Computed values

Compound & Space group & System & Method & Remark & Result \\
\hline
La2GdO3 & P-3m1 & (10-12) surface & r2SCAN & - & electron work function 2.3 eV \\
tetragonal La$_{2}$Ni$_{4}$GaSi$_{3}$ & P4mm & without spin polarization & r2SCAN & - & enthalpy of formation -0.7 eV per atom \\
Cs3HTe2 & P21/c & (11-1) surface & r2SCAN+rVV10 & - & surface formation energy 0.3 J m-2 \\
rhombohedral IrO$_{3}$ & R-3c & F interstitial (F$_\text{i}$) & r2SCAN & with one O atom pushed out of its site, with the framework broken & single-atom fluorine binding energy in the host -0.60 eV \\
(110) Heusler Ni$_{2}$NbGa surface & - & without spin polarization & r2SCAN+rVV10 & - & electron work function 4.5 eV \\
(111) cubic Zr$_{4}$Pd$_{2}$N surface & Fd-3m & - & the study of adsorption in HSE06 (starting from r2SCAN's structures) & - & HSE06 adsorption energy of CO -3.24 eV \\
SrGdBi & I4/mmm & - & r2SCAN+rVV10 & - & V/N 34 Å³/atom \\
tetragonal AgZn$_{2}$BO$_{4}$ & I-42m & - & HSEsol & - & V/N 10 Å³/atom \\
(110) monoclinic In$_{2}$Ti$_{2}$O$_{7}$ surface & C2/m & - & r2SCAN+rVV10 & about 0.6 eV less on a face of like energy & electron affinity (semilocal DFT) 4.01 eV; ionisation energy I at the semilocal level 7.81 eV \\
(31-1) monoclinic Nb$_{2}$NiSi$_{2}$ surface & C2/m & - & r2SCAN & - & molecular H$_{2}$ adsorption energy (DFT, r2SCAN) -0.70 eV \\
La2NiMnO6 & P21/c & neutral O vacancy & r2SCAN+U & - & change in net spin moment caused by a single vacancy 0.00 μB \\
InTi3N2 & P63/mmc & face: (0 0 1) & r2SCAN & - & minimum surface energy among terminations of the (001) plane 1.03 J m-2; WF of the (001) termination with the lowest surface energy 3.98 eV \\
MnAlCl6 & P1 & - & r2SCAN+rVV10 & - & net spin moment 0.0 μ_B/atom \\
monoclinic As$_{2}$Se$_{2}$S & C2/m & Al interstitial (Al$_\text{i}$) & a hydrogen-like model (on r2SCAN+rVV10's band mass) & a hydrogen-like estimate & donor level below the CBM 0.00 eV \\
(001) monoclinic Ta$_{3}$NbV$_{4}$O$_{20}$ surface & Pm & - & r2SCAN & - & surface formation energy 0.7 J m-2 \\
(010) monoclinic Bi$_{2}$Si$_{2}$O$_{7}$ surface & C2/m & - & G0W0 from r2SCAN, with the vacuum from r2SCAN & - & G0W0 ionization potential 6.71 eV; electron affinity from one-shot GW 2.50 eV \\